| formula | space group | system | theory | remark | result |
|---|---|---|---|---|---|
| amorphous-phase TiSi$_{2}$O$_{6}$ | - | one H2O molecule, at one cell's bottleneck, in a ring of 1 Ti, 5 Si and 6 O atoms, centred 1.7 Å from the nearest atom of the undisturbed glass, closest contact H to O 1.68 Å | r²SCAN+rVV10 | not checked against measurements; a learned potential made the glass | energy barrier for permeation from the gas phase to the highest saddle point on the most favourable path through the glass 0.27 eV; diffusion barrier (highest point on the lowest-barrier path through the glass, relative to the lowest-energy site) 1.18 eV; zero-point energy correction to the permeation barrier 0.12 eV |
| Ga$_{2}$O$_{3}$ with an amorphous structure | - | Ga atom (with a share of the trapped electrons; neighbours O at 1.90, 1.96 and 1.97 Å; nearest metal Ga at 2.73 Å; 1.25 Å from the defect) at an O vacancy (charge 0; the missing O was bonded to 4 Ga; nearest metals Ga at 1.2 Å, Ga at 1.7 Å, Ga at 2.2 Å, Ga at 2.5 Å and Ga at 3.5 Å) | LAK ΔSCF on r²SCAN geometries | not checked against measurements; a learned potential made the glass | Ga 2p BE shift vs. mean Ga BE of the defect-free film -0.55 eV |
| ordered Hf$_{0.5}$Zr$_{0.5}$O$_{2}$ | P2$_{1}$, monoclinic | Sc$_{\mathrm{Zr}}$ defect, ordered phase of the alloy | r²SCAN with HSE06 band edges | this method missed its lab check | q$_{max}$ (stable charge states) 1 e; lower limit of the stable charge states -1 e |
| a single C adatom on W(211) | - | - | PBEsol | the same calculation in r2SCAN+rVV10 missed its lab check on barriers | lowest hopping diffusion barrier 0.934 eV; second-lowest directional hopping barrier for surface diffusion 1.090 eV |
| amorphous InGaZnO4 of low density (4.75 g/cm³) | - | O atom (neighbours Ga at 1.86 Å (which has 4 O), Ga at 1.87 Å (3 O), Ga at 1.94 Å (4 O); 3.0 Å from the defect) at an O vacancy with two H 3.0 Å away (charge +1; as H2; the missing O was bonded to 1 Ga and 2 Zn; the metals nearest to the vacant site are Ga at 1.8 Å, Zn at 2.6 Å, Zn at 2.8 Å, In at 3.1 Å and Ga at 3.7 Å) | LAK on r²SCAN geometries | not checked against measurements; a learned potential made the glass; the structure isn't a minimum in HSE06; this form is never the stable one in HSE06 | ¹⁷O isotropic hfcc -47.3 MHz; oxygen-17 principal hyperfine parameter A of smallest magnitude -35.6 MHz; oxygen-17 principal hyperfine parameter A of intermediate magnitude -35.9 MHz; largest-magnitude principal component of the oxygen-17 hyperfine interaction -70.2 MHz |
| amorphous indium gallium zinc oxide with an atomic ratio of In:Ga:Zn = 5:1:6 | - | O atom (neighbours Ga at 1.89 Å (which has 4 O), Zn at 2.01 Å (4 O), Zn at 2.15 Å (3 O), In at 2.21 Å (6 O); 2.66 Å from the defect) at interstitial H (charge -1; as H on metal; nearest metals Zn at 1.6 Å, Zn at 1.7 Å, In at 3.1 Å, In at 3.4 Å and Zn at 3.4 Å) | HSE06 on r²SCAN geometries | such values missed their lab check; a learned potential made the glass; usually not the lowest form at this charge; includes a lasting rearrangement of the glass; the sign means little, as η is near 1 | ¹⁷O QCC (C_Q) 3.03 MHz; EFG tensor asymmetry 0.91 |
| rock-salt CaO with 4 Zn for Ca in 16 formula units | - | one quasi-random cell, stress-free, space group P1, pseudocubic axes a ≤ b ≤ c | PBEsol | not checked against measurements; functionals give different space groups; includes local shifts around the defects | mean polar displacement Δ_Ca along a 0.001 Å; average polar displacement of Ca along b 0.026 Å; mean polar displacement Δ_Ca along c 0.029 Å; ionic polarization calculated from formal charges 10.3 μC/cm² |
| the aqueous equilibrium [Y(C2H7O7P2)(H2O)6]²⁺ ⇌ [Y(C2H6O7P2)(H2O)6]⁺ + H⁺ | - | ligand, in any protonation state: 1-hydroxyethane-1,1-diphosphonate | ωB97M-V/SMD//B3LYP-D4 with 12 explicit outer waters | this method missed its lab check; the method's mean absolute error on like measurements is 1.6 log units | acidity constant pK_a at 25 °C -1.6; Δ$_{r}$G° at 25 °C -9.0 kJ/mol |
| Ti at the coincidence interface of Cu(111) with two sheets of 2H-MoS2 | - | areal solute density 1/1.04 nm⁻², commensurate 19:12 surface cells, θ = 6.6°, ε(MoS$_{2}$) = -0.2%, -0.2% | RPBE+D4 | the same calculation in r2SCAN missed its lab check; an idealized interface, with no sites tried inside the MoS2; includes a transfer of charge that parted faces wouldn't have | solute-induced change in the work of separation per solute atom in the Rice-Wang model, solute on the MoS$_{2}$ side after fracture (negative = embrittling) 2.51 eV |
| amorphous indium gallium zinc oxide with an atomic ratio of In:Ga:Zn = 1:4:1 | - | Zn atom (bonded to 4 O; 3.79 Å from the defect) at an O vacancy holding two H (charge 0; as two H on metals; the missing O was bonded to 1 In, 1 Ga and 2 Zn; nearest metals Zn at 1.9 Å, Zn at 2.0 Å, In at 2.2 Å, Ga at 2.3 Å and Ga at 3.6 Å) | LAK on r²SCAN geometries | such values missed their lab check; a learned potential made the glass; includes a lasting rearrangement of the glass | C_Q(⁶⁷Zn) 15.3 MHz |
| amorphous In-Ga oxide (In:Ga = 2:1) | - | O atom (of a hydroxyl; neighbours In at 2.24 Å (which has 3 O), In at 2.29 Å (5 O), In at 2.33 Å (7 O); H at 0.994 Å; 0.99 Å from the defect) at interstitial H (charge -1; as a hydroxyl; nearest metals In at 2.6 Å, In at 2.6 Å, In at 2.6 Å, Ga at 2.8 Å and In at 2.9 Å) | HSE06 ΔSCF on r²SCAN geometries | a learned potential made the glass; it may ionize in a larger cell; metals trap two of the electrons, and in HSE06 such forms are almost never as stable as charge +1; without the cell's charged background, about 0.2 eV higher per unit of positive charge | O 1s BE shift vs. mean O BE of the defect-free film 0.56 eV |
| wurtzite AlN | P63mc | Sc on Al's site next to Si on Al's site, charge +1, atom: Sc with 4 N at 2.03 to 2.09 Å, part of the defect | HSE06 ΔSCF on r²SCAN geometries | such values missed their lab check, which had only other elements | Sc 2p binding energy minus that of scandium substituting for aluminum in charge state 0 0.65 eV |
| N replacing O near the interface of an amorphous HfO$_{2}$ layer on amorphous InGa$_{3}$Zn$_{2}$O$_{8}$ | - | d = 5.5 Å from interface 1 into a-HfO$_{2}$, local coordination 4 × Hf | HSE06 | one site in one model | integrated spin density in charge state +4 1 μB; length of the shortest bond formed by the N atom, with O, charge state +4 1.285 Å; IAO atomic charge of N for the defect in charge state +4 0.10 e; largest local magnetic moment by Hirshfeld analysis, on N, charge state +4 0.49 μB |
| OH-terminated α-cristobalite SiO$_{2}$(101) with 4.9 single Si-OH groups per nm² | - | band of the O-H stretch of weakly hydrogen-bonded OH bonded to Si (one mode per cell) at the reacting site before the step O-MoCl4* + N2H4 → O-MoCl3(NHNH2)* + HCl (earlier: MoCl5 binds at O-H and loses Cl as HCl), 1.6 nm² per periodic cell | PBEsol | not checked against measurements | IR intensity per cell with the field normal to the surface 210 km/mol |
| hafnon (hafnium orthosilicate) | - | Si$_{\mathrm{Hf}}$–P$_{\mathrm{Si}}$ complex, charge +1, Cs symmetry, atom: the defect's P, with 4 O as neighbours | r2SCAN | the structure may be metastable in r2SCAN | on-site force constant along the stiffest axis (all other atoms fixed) 73.7 eV/Å²; second-largest eigenvalue of the single-atom Hessian (all other atoms frozen) 68.6 eV/Å²; minimum principal value of the onsite force-constant tensor Φ$_{ii}$ (all other atoms clamped) 49.3 eV/Å² |
| a 4-atom Nb cluster on Rh(111) | - | lowest flat-lying form | PBEsol | - | minimum Nb–Nb distance within the cluster 2.82 Å; shortest adsorbate–Rh(surface) distance 2.32 Å; net Bader charge of the cluster 2.71 e; total Hirshfeld spin moment of the cluster 0.6 μB; cluster–support adhesion energy, E$_{adh}$ (gas-phase cluster fixed in the adsorbed geometry as reference, positive for binding) 19.12 eV |
| amorphous In2O3 | - | In atom (bonded to 5 O; 3.80 Å from the defect) at an O vacancy holding one H (charge +1; as H on metal; the missing O was bonded to 4 In; nearest metals In at 2.3 Å, In at 2.4 Å, In at 2.5 Å, In at 2.5 Å and In at 3.0 Å) | r2SCAN | not checked against measurements; a learned potential made the glass; without the cell's charged background, about 0.2 eV higher per unit of positive charge; with the core hole its sign may differ | In 1s binding energy shift without final-state effects, relative to the In average in the defect-free film -0.25 eV; In 1s binding energy shift in the initial-state approximation, relative to the same atom without the defect 0.19 eV |
| CH$_{3}$OH* → CH$_{3}$O* + H* on Ru(10-15) precovered with 1.2 dmpd nm⁻² | - | 1.69 nm² cell, dmpd: 2,4-dimethylpentadienyl | r²SCAN+rVV10//rev-vdW-DF2 | not checked against measurements | reaction energy E$_{rxn}$, non-interacting separate adsorbates -0.84 eV |
| RuSi | Pm-3m | in uniaxial strain normal to (110), lateral lattice held | r2SCAN | past the first instability in r2SCAN | stored elastic energy at 9% elongation 104.8 meV per atom; stored elastic energy at 12% elongation 173.2 meV per atom; stored elastic energy at 15% elongation 250.6 meV per atom; stored elastic energy at 18% elongation 332.9 meV per atom; stored elastic energy at 21% elongation 417.4 meV per atom; stored elastic energy at 24% elongation 502.1 meV per atom |
| NH$_{2}$ adsorbed on the Mo(321) surface with 2.4 preadsorbed Cp ligands per nm² | - | slab cell with a surface area of 1.67 nm² | rev-vdW-DF2 | this method missed its lab check on clean surfaces; the layer rearranges into a lower form than its reference; the clean surface's cell may differ in width | adsorption energy difference from the bare surface (positive if weaker) 0.33 eV |
| zincblende zinc telluride | - | P$_{\mathrm{Te}}$–Al$_{\mathrm{Zn}}$ complex, ground-state structure at each charge state q | r2SCAN | not checked against measurements | lowest eigenvalue of the elastic dipole tensor in charge state 0 (positive for lattice expansion) -6.0 eV; second-largest principal component of the elastic dipole tensor for charge state 0 (positive if the defect expands the lattice) -5.4 eV; elastic dipole tensor, max. principal value (q = 0, > 0 for expansion) -5.4 eV |
| adsorbed AlClI$_{3}$ → adsorbed AlClI$_{2}$ + adsorbed I on η2-CuAl(001) with Al/Cu termination, lattice axes labelled so that b < c < a | - | - | harmonic transition-state theory on RPBE//rev-vdW-DF2 | - | 200 °C forward rate constant, log10(k/s⁻¹) 12.2; 300 °C forward rate constant, log10(k/s⁻¹) 12.2; 400 °C forward rate constant, log10(k/s⁻¹) 12.2; log10 of the reverse reaction rate per site in s⁻¹ at unit coverages and 300 °C 8.5 |
| initial complex of TaF$_{5}$ with Ga(CH$_{3}$)$_{3}$ on the gas-phase ligand-exchange pathway to Ta(CH$_{3}$)F$_{4}$ + Ga(CH$_{3}$)$_{2}$F | - | S = 0 | PW6B95-D3(BJ)//ωB97X-D3(BJ) | not checked against measurements | ΔH(298 K) relative to separated reactants -28.8 kJ/mol |
| the reaction NiCp2(g) + 5/16 (CH3)3CNH2(g) → Ni(s) + 35/16 CpH(g) + 5/16 HCN(g) | - | - | r²SCAN+rVV10//rev-vdW-DF2 | this method missed its lab check, putting depositions too far uphill | electronic energy change of the reaction, ΔE 0.93 eV; Gibbs free energy change at 200 °C for gaseous reactants and products each at 1 bar -0.04 eV; Gibbs free energy change at 300 °C for gaseous reactants and products each at 1 bar -0.22 eV; Gibbs free energy change at 400 °C for gaseous reactants and products each at 1 bar -0.40 eV |
| hydroxyl-covered monoclinic HfO$_{2}$(001) with a bridging OH density of 7.6 × 10¹⁴ cm⁻² | - | Cl atom (bonded to Al; accepting an H bond from O; one of 2 alike) of intact adsorbed AlCl3, adsorbed at a surface density of 0.95 × 10¹⁴ per cm² | HSE06 ΔSCF on r²SCAN+rVV10 geometries | its lab check passed, but had no case like this; at best metastable, as a reacted form is lower | Cl 2p3/2 binding energy (referenced to the vacuum level of the adsorbate-free surface, calibrated to one measured line) 204.25 eV |
| wurtzite gallium(III) nitride | - | Zn$_{\mathrm{Ga}}$–Fe$_{\mathrm{Ga}}$ complex, net magnetization 4 μB (q = 0), 5 μB (q = -1), metastable geometry for q = 0 | HSE06 | from an extrapolated curve; such barriers missed their lab check, and real ones can be far lower | classical barrier to hole trapping by the defect in charge state -1, from configuration-coordinate curves 0.08 eV |
| the first intermediate in the aqueous cleavage of the Si-O bond of Si(OH)2F-OSiH3 (a cluster model of SiO2) by H3PO4 | - | 1 further explicit water, etchant at 1 mol/L, associative path; at this point: adduct | ωB97M-V/SMD//B3LYP-D4 | - | Wiberg bond index (WBI) for the Si-O bond to the departing group 0.70; IAO charge on the central Si atom 1.93 e; intrinsic atomic orbital (IAO) charge of the departing oxygen -1.02 e |
| 4H-SiC(0001), with one H on each top Si atom, after replacing 1.0 H per nm² by I | - | 0.98 nm² cell | r²SCAN+rVV10 | on the hexagonally stacked one of this polytype's two terraces; this method missed its lab check on level shifts | HOMO level of the slab's upper half relative to vacuum -6.51 eV; CBM of the slab's upper half vs. vacuum -3.44 eV |
| cubic boron nitride | - | Mg$_{\mathrm{B}}$ defect, charge 0, spin 1/2, about C3v symmetry, nucleus: N with 3 B at 1.50 to 1.51 Å and 1 Mg at 1.82 Å, 3.02 Å from the atom with the most spin, mean of 3 alike | r²SCAN on HSE06 geometries | - | e²Qq/h (¹⁴N) -3.27 MHz; N↑ − N↓ in the atom's Voronoi cell 0.032 electrons |
| the gas-phase protolysis MoOCl4 + CH3C(O)OH → MoO(CH3C(O)O)Cl3 + HCl | - | - | transition-state theory with Eckart tunneling on CCSD(T)//ωB97X-D3(BJ) | the same calculation in ωB97M-V missed its lab check on rates; overstated, as the saddle lies below the reactants; its basis overbinds saddles with such heavy atoms, so the barrier is probably too low | log10 of the bimolecular rate constant in cm³/(molecule·s) at 100 °C (high-pressure limit) -13.2; log10 of the bimolecular rate constant in cm³/(molecule·s) at 200 °C (high-pressure limit) -13.5; log10 of the bimolecular rate constant in cm³/(molecule·s) at 300 °C (high-pressure limit) -13.6; log10 of the bimolecular rate constant in cm³/(molecule·s) at 400 °C (high-pressure limit) -13.7 |
| tantalum metal | Im-3m, cubic | vacancy-trapped sulfur, vacancies in thermal equilibrium, H$_{2}$S and H$_{2}$ partial pressures of 1 bar each, neglecting compound formation | r²SCAN+rVV10 on rescaled r²SCAN geometries | not checked against measurements | log10 of the sulfur solubility (atoms per host atom) at 100 °C -2.6; log10 of the sulfur solubility (atoms per host atom) at 400 °C -2.0 |
| rocksalt magnesia | - | C$_{\mathrm{i}}$ defect, q = +4, defect density 1×10²⁰ cm⁻³, RTA at 300 K, without phonon-carrier scattering | PBEsol (partly with r²SCAN force constants) + T-matrix and Boltzmann transport | the same calculation in r2SCAN missed its lab check on dopants that give free carriers; the defect's scattering is probably a little low | upper cutoff frequency for 50% of the cumulative phonon thermal conductivity 5.0 THz; phonon mean free path at 50% cumulative thermal conductivity 28 nm |